Calculated properties

CuAuSb (Pmm2), (010) slab, 6.3 Å film
functional: DFT-r2SCAN
remark: doubtful: it includes the strain energy of another functional's geometry
surface formation energy: 0.66 J m-2

CoMnBaAs₂ (I-4m2), (100) slab, 4.0 Å film
functional: DFT-PBE
total magnetic moment per atom: 0.83 Bohr magnetons per atom